DFT results

[r2SCAN+rVV10] ZnIn2TeS3 in No. 6, orbitals: In S Te Zn: share of S p at the bottom of a free layer's empty states = 20 %, share of Te s at the bottom of a free layer's empty states = 0.00 %, share of Te p at the bottom of a free layer's empty states = 5 %, share of Zn s at the bottom of a free layer's empty states = 8 %, share of Zn d at the bottom of a free layer's empty states = 0.00 %